Calculated properties

[r2SCAN meta-GGA] IrRh2Se6 (C2/m): unscreened free-electron (Drude) plasma energy = 1.94 eV, smallest principal Drude plasma energy ħω_p = 1.16 eV, position of the lowest plasmon resonance = 21.57 eV, opaque-surface solar absorptance α_sol = 52 %, luminous transmittance of a 10 nm thick film = 18 %, spectral extent of optical hyperbolicity = 0.09 eV
[r²SCAN+U] NaMgMn2O4 (P-1): formation energy per atom = -2.2 eV/atom